Computed values

Within HSE06 on r2SCAN geometries, a Ga atom (with a share of the trapped electrons; neighbours O at 1.88, 1.89 and 1.95 Å; nearest metal Ga at 2.77 Å; 1.53 Å from the defect) at an O vacancy (charge 0; the missing O was bonded to 2 In and 2 Ga; nearest metals Ga at 1.5 Å, Ga at 1.9 Å, In at 2.4 Å, In at 2.5 Å and Zn at 3.5 Å) in amorphous In-Ga-Zn oxide (In:Ga:Zn = 4:2:3) (remark: such values missed their lab check; a learned potential made the glass; it may ionize in a larger cell) is found to have a ⁷¹Ga QCC (C_Q) of 16.8 MHz and an asymmetry parameter η of the electric field gradient tensor of 0.58.
wurtzite ZnO alloyed with Mg at 66.7% of the cation sites ((0001) film at -2% biaxial strain, one quasi-random Mg32Zn16O48 cell, lowest unconstrained path found for polarization reversal in 48 formula units) was studied in GGA-PBEsol (remark: not checked against measurements), where its energy barrier to polarisation reversal, ΔE$_b$ equals 62.0 meV per formula unit.
SiH$_3$(NiPr$_2$) on 1 ML H-capped 4H-SiC(0001) (one H atop each top Si) (coverage 1.02 per nm², intact) was studied in RPBE-D3//r2SCAN+rVV10 (remark: not checked against measurements), where its ΔE$_{ads}$ (negative means binding) equals -0.44 eV.
gaseous BiBr3 (name: bismuth tribromide) was studied in ωB97M-V//ωB97X-D3(BJ) (remark: not checked against measurements), where its vertical IE equals 10.06 eV, its adiabatic ionization energy (AIE) equals 9.72 eV, its vertical electron affinity equals 1.60 eV, its adiabatic electron affinity E$_{ea}$ equals 2.47 eV and its anion vertical detachment energy equals 3.97 eV.
Within B2GP-PLYP-D3(BJ)//ωB97X-D3(BJ), the gas-phase dissociative electron attachment e⁻ + ZrMeCl2 → ZrCl2⁻ + CH3 (remark: not checked against measurements) is found to have an E$_{th}$ (thermochemical, 0 K) of 1.65 eV.
Within rev-vdW-DF2//r2SCAN+rVV10, the reaction HF(g) → F(surface) + 1/2 H2(g) on initially bare Mo(110), after adsorbing 3.6 F per nm² (0.84 nm² cell) (remark: r2SCAN+rVV10 missed its lab check) is found to have an average ΔE of reaction over the coverage range from zero to the present coverage of -1.37 eV.
t-phase HfO$_2$ (space group P42/nmc) with 6.25 cation% Si (clamped to the polar phase's (001) plane at +3% biaxial strain, in its own lowest orientation, one quasi-random Hf30Si2O64 cell) was studied in r2SCAN+rVV10 (remark: this method missed its lab check; the tetragonal cell is distorted, and is tetragonal only on average), where its energy difference ΔE w.r.t. the monoclinic (m) film equals 53.2 meV per formula unit.
Within optB88-vdW//rev-vdW-DF2, Al(CH3CH(CH2)CH3)2(CH2CHCH2) adsorbed on Al/Co-terminated CoAl(110) (remark: the same calculation in rev-vdW-DF2 missed its lab check on binding energies; a bond is so stretched that an adsorbate may be little more than its pieces; the program warned about an electronic state; some starts fell apart, so it may be short-lived) is found to have a harmonic free energy of adsorption at 10 Pa and 200 °C of -1.59 eV, a harmonic free energy of adsorption at 10 Pa and 300 °C of -1.28 eV and a harmonic free energy of adsorption at 10 Pa and 400 °C of -0.97 eV.
Within PBE0-D3(BJ)//ωB97X-D3(BJ), the dissociative attachment process e + LuF$_3$ → F + LuF$_2$⁻ in the gas phase (remark: not checked against measurements) is found to have an E$_{th}$ (thermochemical, 0 K) of 4.94 eV.
A surface Ru atom (bonded to H and 9 Ru; level with the adsorbate-free surface's top heavy atom; one of 2 alike) beside the adsorbed product of the step Me* → CH2* + H* (earlier: Me is adsorbed alone) on clean Ru(0001) (coverage 0.99 per nm²) was studied in r2SCAN+rVV10 (remark: the product may have lower forms), where its bond distance R(Ru–H) equals 1.92 Å, its shortest Ru–Ru bond length equals 2.58 Å and its longest Ru–Ru bond length equals 2.72 Å.
Within LAK + Boltzmann transport with a constant mean free path, BaCuSb [P63/mmc] (r2SCAN structure) (remark: the same calculation in r2SCAN missed its lab check; without dispersion, so weakly bound layers or chains may lie too far apart; its Fermi surface is small, so slight doping could change this greatly; it has a gap, or nearly one, in some functional, so may be no metal; the mean Hall coefficient's sign depends on the scattering that is assumed; so anisotropic that a polycrystal's value can lie far from the mean) is found to have a weak-field ordinary Hall coefficient at 295 K with the magnetic field along the a axis of -169 ×10⁻¹⁰ m³/C, a low-field ordinary Hall coefficient R$_H$ at 295 K for B ∥ c of 278 ×10⁻¹⁰ m³/C and an ordinary Hall effect (OHE) coefficient averaged over orientations at 295 K (weak field, negative for electrons) of -19.9 ×10⁻¹⁰ m³/C.
Within HSE06 on r2SCAN geometries, the four-layer cubic inclusion on (0001) in cadmium selenide [P6$_3$mc] (both faces together, repeated every 57 Å) (remark: not checked against measurements) is found to have a calculated BGN of 0.032 eV, a valence-band offset relative to the perfect crystal (positive when the edge is higher) of 0.010 eV, a CBM shift relative to the perfect crystal of -0.022 eV and a calculated band gap of the perfect crystal of 1.547 eV.
An O atom (of a hydroxyl; neighbours Zn at 2.09 Å (which has 4 O), In at 2.24 Å (6 O), In at 2.26 Å (6 O); H at 0.976 Å; 0.98 Å from the defect) at interstitial H (charge -1; as a hydroxyl; nearest metals Zn at 2.2 Å, Zn at 2.3 Å, In at 2.5 Å, In at 2.6 Å and In at 2.6 Å) in amorphous In-Zn mixed oxide with a molar In-to-Zn ratio of 1:3 was studied in r2SCAN ΔSCF (remark: a learned potential made the glass; it may ionize in a larger cell; metals trap two of the electrons, and in HSE06 such forms are almost never as stable as charge +1; includes a lasting rearrangement of the glass; without the cell's charged background, about 0.2 eV higher per unit of positive charge), where its core-electron binding energy shift ΔCEBE of O 1s from the O mean in the defect-free film equals 0.87 eV.
Within r2SCAN on r2SCAN+rVV10 geometries, a surface O atom (bonded to H and 2 Al, and to Zr of the adsorbate; 0.1 Å above the adsorbate-free surface's top heavy atom) beside the adsorbed product of the step O-H* + O-ZrCl3* → (O)2ZrCl2* + HCl (earlier: ZrCl4 binds at O-H and loses Cl as HCl) on hydroxylated α-Al$_2$O$_3$(0001) slab carrying 15.3 bridging OH groups per square nanometer of surface (coverage 0.73 per nm²) (remark: the product may have lower forms) is found to have a Bader effective charge of oxygen in the ground state of -1.47 e and an O Bader charge (core-hole state, incl. hole charge) of -0.92 e.
a free-standing (10-11) film of 6 cation layers cut from hexagonal (P-3m1) La2O3 (indexed on a 3.9 × 3.9 × 6.1 Å cell, bare) was studied in r2SCAN+rVV10 (remark: not checked against measurements), where its specific surface energy (mean of both faces) equals 1.50 J/m2, its energy relative to the bulk hexagonal (P-3m1) phase equals 425.3 meV per cation and its abs. face-to-face vacuum-level offset equals 0.01 eV.
Within r2SCAN+rVV10, one He atom in SiCO glass without hydrogen (carbon content 9 at.%, represented by Si$_{42}$C$_{10}$O$_{64}$) (at one cell's bottleneck, in a ring of 12 Si, 1 C and 11 O atoms, centred 2.86 Å from the nearest atom of the undisturbed glass, closest contact He to O 2.87 Å) (remark: the glass is a bond-switching model; the top is approximate, as no saddle converged) is found to have a site-to-site jump distance across the barrier of 4.0 Å, a net displacement of the most displaced host atom in the barrier-crossing event of 0.0 Å, a single-jump E$_a$ from the less stable side (coarser settings) of 0.01 eV and an E$_{TS}$ − E(deeper site) for that single hop at coarser settings of 0.02 eV.
Within r2SCAN-D4//ωB97X-D3(BJ), the gas-phase dissociative ionization e⁻ + Sn(OH)(dmap) → Sn(dmap)⁺ + OH + 2 e⁻ (dmap: 1-dimethylamino-2-propoxo) (remark: not checked against measurements) is found to have an E$_{th}$ (thermochemical, 0 K) of 9.48 eV.
SiH(NMe2)3 adsorbed on bare rutile SnO2(110) (coverage 0.78 per nm², reacted: split into SiC6H18N3 (on O and Sn) and H (on O), 1 Si-H bond opened) was studied in rev-vdW-DF2//r2SCAN+rVV10 (remark: not checked against measurements; electrons probably enter the slab's conduction band, so it's sensitive to the cell and method; depends on the slab's thickness; other products may be lower), where its reactive adsorption energy from the gas (negative if exothermic) equals -4.43 eV.
An N vacancy (charge +1; 1.4 Å into the amorphous Si3N4 from the interface at the N face (000-1) of Al0.25Ga0.75N; nearest its centre are Si at 1.7 Å, Si at 1.7 Å and N at 2.6 Å) in a stack of Si$_3$N$_4$ on polar Al$_{0.25}$Ga$_{0.75}$N surfaces was studied in PBEsol on HSE06 geometries (remark: atoms' shifts narrowly missed their lab check; one small model of the interface; atoms move off their sites), where its initial-state shift in the 2p binding energy of one aluminum atom caused by the defect centered 3.2 Å away equals 0.35 eV, its initial-state shift in the 1s binding energy of one nitrogen atom caused by the defect centered 3.3 Å away equals 0.12 eV and its initial-state shift in the 2p binding energy of one silicon atom caused by the defect centered 3.3 Å away equals 0.16 eV.
Within HSE06 ΔSCF, an O atom (bonded to 2 Si at 1.59 to 1.65 Å with an angle of 164°; 1.6 Å from the defect's centre; 0.4 Å into the amorphous SiO2 from the interface) at a Si dangling bond (backed by two Si and one O) (charge +1; 1.0 Å into the Si0.75Ge0.25 from the interface) in a stack of SiO$_2$/Si$_{0.75}$Ge$_{0.25}$(001) strained to Si (remark: atoms' shifts narrowly missed their lab check; one small model of the interface; the alloy is an ordered stand-in) is found to have an O 1s BE shift (reference: mean peak position inside the amorphous SiO$_2$, defect absent) of -0.14 eV.
The reaction Mo(C6H6)2 → C12H11Mo* + H* (by C-H scission, on the surface's metal atoms) at a full inhibitor layer of aniline (bound by aniline → C6H6N* + ½ H2; 4.5 per nm²) on pristine (100) surface of TiN (1.78 nm² cell) was studied in r2SCAN+rVV10 (remark: a spectator ligand has slipped on or left its metal), where its q$_B$(reacting Ti, TS) from Bader charge analysis equals 1.93 e, its q$_B$(reacting C, TS) from Bader charge analysis equals -0.50 e and its q$_B$(reacting H, TS) from Bader charge analysis equals 0.39 e.
A Ga atom (bonded to 5 O; 2.74 Å from the defect) at an O vacancy holding one H (charge -1; as H on metal; the missing O was bonded to 1 In and 2 Ga; nearest metals Ga at 1.6 Å, Ga at 2.2 Å, In at 2.5 Å, Ga at 2.7 Å and Ga at 3.5 Å) in a-In–Ga–Zn–O with cation ratio In:Ga:Zn = 2:3:1 was studied in r²SCAN (remark: not checked against measurements; a learned potential made the glass; it may ionize in a larger cell; metals trap two of the electrons, and in HSE06 such forms are almost never as stable as charge +1; without the cell's charged background, about 0.2 eV higher per unit of positive charge; with the core hole its sign may differ), where its Ga 1s binding energy shift without final-state effects, relative to the Ga average in the defect-free film equals -0.39 eV and its change in the atom's initial-state Ga 1s binding energy on introducing the defect equals -0.41 eV.
Ti on the Ge site in argutite (germanium dioxide) (in its lowest form at each charge) was studied in HSE (remark: the supercell may bias an open shell's anisotropy; not checked against measurements), where its (0/-1) charge transition level above the VBM at -1.5% hydrostatic volume change equals 3.659 eV, its (0/-1) charge transition level above the VBM at +1.5% hydrostatic volume change equals 3.531 eV, its (0/-1) charge transition level above the VBM at -2% biaxial strain in the (001) plane equals 3.666 eV, its (0/-1) charge transition level above the VBM at +2% biaxial strain in the (001) plane equals 3.561 eV, its Fermi level above E$_V$ at which the stable charge state changes between 0 and -1, at -1% strain under uniaxial stress along [100] equals 3.608 eV and its Fermi level above E$_V$ at which the stable charge state changes between 0 and -1, at +1% strain under uniaxial stress along [100] equals 3.594 eV.
CuZrSiP [P4/nmm] (r2SCAN structure) was studied in HSE, where its v$_F$ (Fermi-surface average) equals 8.08 ×10⁵ m/s.